Simulation summary

r2SCAN+rVV10 run on single In adatom at a close-packed step on vicinal Au(100) finished: distance to the nearest Au atom (at the step's foot) = 2.81 Å, Bader charge (at the step's foot) = 0.67 e, magnitude of its Hirshfeld spin moment (at the step's foot) = 0.00 μB
HSE06 run on HfZrO4 (Pc), N on O's site next to N on O's site, polar orthorhombic phase, Hf and Zr in alternate (001) planes, charge +3, spin 1/2, on the O site with 2 Hf and 1 Zr at a mean 2.11 Å and the O site with 2 Hf and 2 Zr at a mean 2.19 Å, about C1 symmetry, nucleus: O with 2 Zr at 1.97 to 2.15 Å and 1 Hf at 2.09 Å, 3.07 Å from the atom with the most spin finished: isotropic ¹⁷O hyperfine coupling a = -2.02 MHz, axial ¹⁷O hyperfine coupling b (A∥ = a + 2b) = -3.92 MHz, net spin on the atom (in its Voronoi cell) = 0.025 electrons, net p spin on the atom (in its PAW sphere) = 0.019 electrons
r²SCAN run on boron arsenide (F-43m), Si_B at the B core of the 30° Shockley partial dislocation, Burgers vector 1/6⟨112⟩, line along ⟨110⟩, glide plane (111), core structure: glide set, with its core atoms paired along the line, one defect per 13.5 Å of line (remark: this method missed its lab check in Si; includes the potential of a charged line, which depends on the cell) finished: binding energy to the dislocation (positive if they attract, Fermi level 0.11 eV above the valence band) = 0.97 eV, binding energy to the dislocation (positive if they attract, Fermi level 0.7 eV above the valence band) = 0.97 eV
rev-vdW-DF2 run on gaseous CeC16H36O4 in the saturated vapor over solid Ce2(OtBu)8, molecular crystal, space group P21/c, 2 formula units per primitive cell (remark: this method missed its lab check on differences between like compounds; melting and decomposition are ignored; this method overstates metal-organics' vapor pressures, on average over tenfold; a very soft mode may overstate the entropy and pressure; this functional's sublimation energies depend on the pseudopotentials) finished: mole fraction (at the temperature where the vapor pressure is 1 Torr) = 1
r²SCAN run on trimolybdenum silicide (Pm-3n), S bound to the Mo vacancy, S next to 6 Mo and 3 Si finished: vibrational energy ħω of S in the fixed host (lowest of three modes) = 17 meV, vibrational energy ħω of S in the fixed host (middle of three modes) = 38 meV, vibrational energy ħω of S in the fixed host (highest of three modes) = 45 meV
PBE0-D3(BJ)/SMD//B3LYP-D4 run on the aqueous cleavage of the Si-N bond of SiF3-N(CH3)SiH3 (a cluster model of SiCN) by water (helped by H3PO4), 3 further explicit waters, etchant at 1 mol/L, associative path (remark: this method missed its lab check; ωB97M-V's Si-N barriers are far below those from measured etch rates) finished: Gibbs energy barrier at 25 °C (largest rise from the reactants or any minimum reached first) = 48.5 kJ/mol, log10 of the Eyring rate per bond in s⁻¹ (25 °C, 1 mol/L of etchant) = 4.3
LAK on r2SCAN geometries run on non-crystalline In-Zn oxide of metal composition In:Zn = 1:5, O atom (bonded to 4 Zn; 3.97 Å from the defect) at interstitial H (charge +1; as a hydroxyl; nearest metals Zn at 2.3 Å, Zn at 2.4 Å, Zn at 2.5 Å, Zn at 2.5 Å and Zn at 2.8 Å) (remark: such values missed their lab check; a learned potential made the glass) finished: quadrupole coupling C_Q of ¹⁷O = -2.99 MHz
r2SCAN on HSE06 geometries run on α-quartz SiO2 (P3221), Al on Si's site next to Sn on Si's site, charge 0, spin 1/2, about C1 symmetry, nucleus: O with 1 Si at 1.59 Å and 1 Al at 1.69 Å, 2.67 Å from the atom with the most spin (remark: HSE06, which gave the structure, may spread the hole too far) finished: quadrupole coupling eQVzz/h of ¹⁷O = -3.10 MHz, net spin on the atom (in its Voronoi cell) = 0.072 electrons
PBEsol run on Rh (Fm-3m), solute Ru on the (111) surface, unreconstructed, with the B step (close-packed, with a triangular microfacet), on the vicinal (332) surface with terraces 12.3 Å wide, one Ru per 8.0 Å of step, with Ru in place of a step-edge Rh atom (remark: converged only to about 0.04 eV) finished: change in the work function from the clean surface's = 0.08 eV
HSE06 on r2SCAN geometries run on amorphous InGaZnO4 of low density (5.53 g/cm³), In atom (neighbours O at 2.11, 2.14, 2.16, 2.26, 2.27 and 2.35 Å; nearest metal Zn at 3.00 Å; 5.82 Å from the defect) at an O vacancy holding one H (charge 0; as H on metal; the missing O was bonded to 1 Ga and 2 Zn; nearest metals Zn at 1.6 Å, Zn at 1.8 Å, Ga at 2.2 Å, Zn at 3.3 Å and Ga at 3.3 Å) (remark: a learned potential made the glass; this form is never the stable one in HSE06) finished: net s spin on the atom (in its PAW sphere) = 0.001 electrons, net p spin on the atom (in its PAW sphere) = 0.001 electrons, net d spin on the atom (in its PAW sphere) = 0.001 electrons
LAK ΔSCF on r2SCAN geometries run on (010)-oriented monoclinic HfO2 between (110)-oriented tungsten electrodes with an additional 5.6 oxygen atoms per square nanometre, O atom (bonded to 1 W at 1.99 Å and 2 Hf at 2.09 to 2.14 Å; 2.2 Å from the defect's centre; 2.1 Å into the monoclinic HfO2(010) from the electrode's outer plane) at an O vacancy (1.8 Å into the monoclinic HfO2(010) from the electrode's outer plane) in a stack (remark: atoms' shifts narrowly missed their lab check; one small model of the interface) finished: core-level O 1s binding-energy shift (relative to the same atom without the defect) = -0.58 eV
PBEsol on r2SCAN geometries run on Ni3Si (Pm-3m), Ru migration by the vacancy mechanism, on Ni's site, paired with a vacancy of Ni (remark: not checked against measurements) finished: solute-vacancy binding energy (positive if they attract) = 0.13 eV
optB88-vdW//rev-vdW-DF2 run on the reaction CH2C* → CHC* + H* on Al-terminated Ni2Al3(10-11) (remark: the same calculation in rev-vdW-DF2 missed its lab check) finished: activation barrier from the adsorbed reactant = 1.55 eV
r²SCAN run on amorphous form of Ga2O3, O atom (bonded to 4 Ga at 1.86 to 2.25 Å), defect-free, quenched sample 7 (remark: such values missed their lab check; a learned potential made the glass) finished: quadrupole coupling C_Q of ¹⁷O = -4.18 MHz, field-gradient asymmetry η = 0.55
r2SCAN+rVV10 run on (Be, Zr) co-doped layered hexagonal AlN with 16.7% Be and 16.7% Zr on the cation sites, layers held flat, stress-free, one quasi-random Al32Be8Zr8N48 cell finished: effective coordination number of Al = 4.2, mean bond length of Al = 1.935 Å, effective coordination number of Be = 3.1, mean bond length of Be = 1.800 Å, effective coordination number of Zr = 4.6, mean bond length of Zr = 2.087 Å
HSE06 run on HfO2 (Pca21), Ta on Hf's site next to Zr on Hf's site, charge -1, spin 1, about C1 symmetry (remark: the electron may be partly the host's own) finished: net spin on all the Hf atoms = 0.14 electrons, net spin on all the O atoms = 0.51 electrons, net spin on all the Ta atoms = 1.31 electrons, net spin on all the Zr atoms = 0.05 electrons
HSE06 run on 4H-silicon carbide, vacant silicon site paired with a hydrogen interstitial defect (Va_{Si}–H_{i}), on the hexagonal site of Si, net spin 1 μB at charge 0 and 2 μB at charge -1 (remark: may be a broken-symmetry spin state; the spin is unsure) finished: transition level above valence band (0/-1) = 1.45 eV, transition level below conduction band (0/-1) = 1.69 eV
transition-state theory on rev-vdW-DF2//r2SCAN+rVV10 run on Si(110), with one F on each top Si atom, etch step F2(g) → F (on the site's neighbour Si) + F (on the site's own Si), with the surface's Si-Si parted (the first reaction of F2 near the Si-Si back bond of (*Si)(*SiF)2SiF), 1.25 nm² cell (remark: r2SCAN+rVV10 missed its lab check on barriers; another bond may react more easily) finished: log10 of the rate of crossing the barrier in s⁻¹ (from the gas at 1 Torr, per free site, 25 °C) = 3.5, log10 of the rate of crossing the barrier in s⁻¹ (from the gas at 1 Torr, per free site, 250 °C) = 3.5, log10 of the rate of crossing the barrier in s⁻¹ (from the gas at 1 Torr, per free site, 600 °C) = 3.7, log10 of the rate constant of crossing the barrier in s⁻¹ (from the adsorbed state, 25 °C) = 11.4
HSE06//r2SCAN+rVV10 run on initially bare In0.5Ga0.5As(110), after adsorbing 8.2 Cl per nm², reaction 1/2 Cl2(g) → Cl(surface), 1.46 nm² cell (remark: r2SCAN+rVV10 missed its lab check on metals; a rebuilt layer, which a real surface needn't reach; the alloy is an ordered stand-in) finished: mean reaction energy (from zero up to this coverage) = -1.57 eV, mean reaction energy (from 5.5 per nm² up to this coverage) = -1.26 eV
r2SCAN with half a core hole run on non-crystalline Ga-Zn oxide of metal composition Ga:Zn = 2:1, O atom (neighbours Ga at 1.83 Å (which has 4 O), Ga at 1.87 Å (5 O), Zn at 1.98 Å (4 O)), defect-free, quenched sample 3, 1 eV broadening, energy scale calibrated to ZnO's measured peak (remark: not checked against measurements; a learned potential made the glass) finished: peak cross-section of the O K-edge absorption (1st of 3 peaks) = 0.99 Mb, peak cross-section of the O K-edge absorption (2nd of 3 peaks) = 1.16 Mb, peak cross-section of the O K-edge absorption (3rd of 3 peaks) = 0.43 Mb
TASK on r2SCAN geometries run on R-3c α-Ga2O3 with 1.56% In_Ga (In concentration 6.5×10²⁰ cm⁻³), periodic array of neutral dopants, at the undoped r2SCAN lattice, no spin-orbit coupling (remark: not checked against measurements) finished: shift on doping of the lowest level into which the valence band edge splits = -0.124 eV, spectral weight of the lowest level into which the valence band edge splits = 8 %, shift on doping of the second-lowest level into which the valence band edge splits = 0.010 eV, spectral weight of the second-lowest level into which the valence band edge splits = 91 %
r2SCAN with HSE06 band edges run on cubic perovskite strontium titanate, substitutional silver on the titanium site (Ag_{Ti}) (remark: such peaks were too low in GaN) finished: emission peak if radiative (hole capture at charge -2) = 1.08 eV
HSE06 run on a Si vacancy near the interface of pseudomorphic Si on Si0.75Ge0.25(001), 7.6 Å into the Si0.75Ge0.25 from interface 1, at a site bonded to 1 Ge + 3 Si (remark: one site in one model; this method missed its lab check; includes rebonding) finished: vertical level above valence band of Si0.75Ge0.25 (charge -1 to -2) = 1.08 eV, relaxation energy after the vertical transition (charge -1 to -2) = 0.28 eV, vertical level above valence band of Si0.75Ge0.25 (charge -2 to -1) = 0.51 eV, relaxation energy after the vertical transition (charge -2 to -1) = 0.30 eV, mass-weighted displacement ΔQ between the charge states (-1/-2) = 8.0 amu^½ Å
PBE0-D3(BJ)/SMD//B3LYP-D4 run on the aqueous cleavage of the Ge-O bond of Ge(OH)3-OGe(OH)3 (a cluster model of GeO2) by acid hydrolysis with H3O⁺, 6 further explicit waters, etchant at 1 mol/L, an alternative to the lowest path found, associative path (remark: this method missed its lab check; probably too high, as the hydronium must stay beside the bond) finished: Gibbs energy barrier at 25 °C (largest rise from the reactants or any minimum reached first) = 62.2 kJ/mol
r²SCAN run on amorphous In-Ga-Zn oxide (In:Ga:Zn = 3:2:1), 11 non-hydroxyl O atoms (those within 4 Å of the defect) at interstitial H (charge +1; as a hydroxyl; nearest metals Ga at 2.5 Å, In at 2.6 Å, In at 2.7 Å, In at 2.8 Å and In at 2.8 Å) (remark: not checked against measurements; a learned potential made the glass; without the cell's charged background, about 0.2 eV higher per unit of positive charge) finished: mean initial-state O 1s binding-energy shift (relative to the same atoms without the defect) = 0.15 eV
r2SCAN+rVV10 run on Pd(111) whose terrace holds 1.0 Cl atoms per nm², etch step *Pd + *Cl → PdCl(g) (the Pd is an adatom, and takes Cl from the terrace), 1.05 nm² cell (remark: r2SCAN+rVV10's magnetism here may be an artefact; the saddle may be that of another motion) finished: Bader charge of the reacting Cl atom at the transition state = -0.43 e
PBEsol run on nickel (2 2 3) surface (Fm-3m), unreconstructed, vicinal to (111) (remark: not checked against measurements) finished: work function = 5.01 eV [expt.: Ni (Fm-3m): work function = 5.2 eV (typical value)]
optB88-vdW//rev-vdW-DF2 run on Ir(CH2CHCH2)(CO)3(a) → Ir(CH2CCH2)(CO)3(a) + H(a) on the Ir(211) surface with a preadsorbed hydrogen density of 5.5 atoms/nm², 1.82 nm² cell (remark: the same calculation in rev-vdW-DF2 missed its lab check on clean surfaces' barriers) finished: energy of the transition state relative to the gas-phase reactant = -2.66 eV, energy of the transition state less that on the clean surface, both relative to the gas = 1.12 eV
r2SCAN+rVV10 run on polar orthorhombic (Pca21) HfO2 with Sc on 6.25% of the cation sites and compensating vacancies on 1.56% of the O sites, (001) film at +2% biaxial strain, one quasi-random Hf30Sc2O63 cell, uniform polarization reversal with the polar and spacer layers swapping roles finished: volume per cation site (at the transition state) = 34.28 Å³, calculated band gap (at the transition state) = 4.08 eV
optB86b-vdW on r2SCAN geometries run on ditungsten carbide (P-31m), solute Pd atoms, rich limits set by the pure elements or spontaneous vacancies, ignoring other compounds (remark: not checked against measurements) finished: equilibrium activation energy of diffusion as an interstitial, from its most stable site (W-rich) = 4.55 eV, equilibrium activation energy of diffusion as an interstitial, from its most stable site (C-rich) = 4.63 eV
PBE0-D3(BJ)//ωB97X-D3(BJ) run on gas-phase dissociative ionization e⁻ + TeCl(OSiMe3) → Te(OSiMe3)⁺ + Cl + 2 e⁻ (remark: not checked against measurements) finished: thermochemical threshold energy at 0 K = 10.56 eV
HSE06 run on rock-salt magnesium oxide, substitutional boron on the magnesium site paired with substitutional boron on the magnesium site (B_{Mg}–B_{Mg}), charge -1, spin 1/2, about C2v symmetry, nucleus: Mg with 6 O at 2.03 to 2.18 Å, 2.67 Å from the atom with the most spin, mean of 4 alike (remark: the isotropic part lacks core polarization) finished: principal ²⁵Mg hyperfine value (smallest in size) = 0.76 MHz, principal ²⁵Mg hyperfine value (middle in size) = 0.95 MHz, principal ²⁵Mg hyperfine value (largest in size) = 1.18 MHz